First-principles data

According to LAK on r²SCAN geometries, an O atom (bonded to 1 In, 1 Ga and 1 Zn; 3.53 Å from the defect) at an O vacancy (charge 0; the missing O was bonded to 1 In, 1 Ga and 1 Zn; nearest metals In at 1.4 Å, Ga at 1.4 Å, Zn at 2.6 Å, Zn at 3.4 Å and Zn at 3.5 Å) in amorphous InGaZnO4 of low density (5.24 g/cm³) (remark: such values missed their lab check; a learned potential made the glass) has a quadrupole coupling C_Q of ¹⁷O of 4.58 MHz.
At the optB88-vdW//rev-vdW-DF2 level, the reaction CH3N* → CH2N* + H* on N-terminated ε-TaN(10-11) (remark: not checked against measurements) shows a reaction energy (each species adsorbed separately) of -0.42 eV.
At the r²SCAN+rVV10 level, initially bare α-quartz SiO2(0001), closed by siloxane bridges, after adsorbing 4.9 HCl per nm² (1.44 nm² cell) (remark: a rebuilt layer, which a real surface needn't reach; from a provisional projection) shows a mean ICOHP of the intact back bonds to O before the modification (surface Si bonded to 1 Cl of the added atoms) of -9.12 eV and a mean ICOHP of the intact back bonds to O after the modification (surface Si bonded to 1 Cl of the added atoms) of -9.01 eV.
According to HSE06 on r²SCAN geometries, a Ga atom (neighbours O at 1.88, 1.90, 1.98, 1.98 and 2.01 Å; nearest metal Ga at 2.88 Å; 4.74 Å from the defect) at an O vacancy holding one H (charge 0; as H on metal; the missing O was bonded to 3 Ga; nearest metals Ga at 1.9 Å, Ga at 1.9 Å, Ga at 2.0 Å, Ga at 3.1 Å and Ga at 3.6 Å) in amorphous In-Ga oxide (In:Ga = 1:5) (remark: a learned potential made the glass; this form is never the stable one in HSE06) has a net s spin on the atom (in its PAW sphere) of 0.002 electrons, a net p spin on the atom (in its PAW sphere) of 0.001 electrons and a net d spin on the atom (in its PAW sphere) of 0.000 electrons.
At the PBEsol ΔSCF on r²SCAN+rVV10 geometries level, an O atom (in O3Ru; bonded to Ru) of the adsorbed product of the step RuO4 → RuO3* + O* on clean Pt(111) (coverage 0.94 per nm²) (remark: not checked against measurements; the program warned about the relaxation's electronic state; the product may have lower forms) shows a core-level O 1s binding-energy shift (relative to O bonded to Ru in gaseous RuO4, after adding the adsorbate-free surface's work function) of -4.03 eV.
At the PBEsol ΔSCF on r²SCAN+rVV10 geometries level, an S atom (bonded to 2 Si of the surface) of adsorbed atomic S on (2×1)-reconstructed Si(100) surface with each dimer atom capped by one Cl (coverage 0.85 per nm²) (remark: its lab check passed, but had no case like this; a bond of the surface opens) shows a core-level S 2p3/2 binding energy (from the vacuum level of the adsorbate-free surface, calibrated to one measured line) of 167.43 eV.
According to rev-vdW-DF2//PBE0-D3(BJ), the gas-phase reaction Al(CH3)Br2 → AlBr2 + CH3 (remark: not checked against measurements) has a reaction enthalpy at 298 K of 322.3 kJ/mol.
According to RPBE//rev-vdW-DF2, layer of P adatoms on the (111) surface of Rh (1.01 nm² cell) has a mean formation energy per adsorbate (13.9 per nm², against PH3(g) and H2(g)) of -0.75 eV and a mean formation energy per adsorbate (15.9 per nm², against PH3(g) and H2(g)) of -0.59 eV.
According to scalar-relativistic LDA, an isolated pair of neutral As and Hf atoms (lowest electronic state found, relative to the separate atoms) (remark: not checked against measurements; lacks spin-orbit coupling, which matters here) has an interaction energy (1 Å apart) of 179.7 eV, an interaction energy (1.1 Å apart) of 112.8 eV, an interaction energy (1.2 Å apart) of 71.34 eV, an interaction energy (1.3 Å apart) of 45.20 eV, an interaction energy (1.4 Å apart) of 28.37 eV and an interaction energy (1.5 Å apart) of 16.80 eV.
At the LAK + Boltzmann transport with a constant mean free path level, trigonal SrGe₂ (r2SCAN structure) (remark: not checked against measurements) shows a transverse orbital magnetoresistance Δρ/ρ (averaged over three axes, with field times mean free path at 100 T nm) of 3.4 %, a transverse orbital magnetoresistance Δρ/ρ (averaged over three axes, with field times mean free path at 1000 T nm) of 160 %, a longitudinal orbital magnetoresistance Δρ/ρ (averaged over three axes, with field times mean free path at 100 T nm) of 1.5 % and a longitudinal orbital magnetoresistance Δρ/ρ (averaged over three axes, with field times mean free path at 1000 T nm) of 38 %.
At the ωB97M-V/SMD//B3LYP-D4 level, the aqueous cleavage of the Si-Cl bond of Si(OSiH3)(OH)2-Cl (a cluster model of SiO2 with leftover Cl) by acid hydrolysis with H3O⁺ (3 further explicit waters, etchant at 1 mol/L, associative path) (remark: this method missed its lab check; the change with temperature is unreliable; probably too high, as the hydronium must stay beside the bond) shows a Gibbs energy barrier at 80 °C (largest rise from the reactants or any minimum reached first) of 73.3 kJ/mol, a log10 of the Eyring rate per bond in s⁻¹ (80 °C, 1 mol/L of etchant) of 2.0, a Gibbs energy barrier at 160 °C (largest rise from the reactants or any minimum reached first) of 90.9 kJ/mol and a log10 of the Eyring rate per bond in s⁻¹ (160 °C, 1 mol/L of etchant) of 2.0.
At the DFT-HSE06 level, Si at the Te position in rhombohedral GeTe (remark: a further charge may be stable; this method missed its lab check) shows a highest stable charge of 0.00 e and a lowest stable charge of -2 e.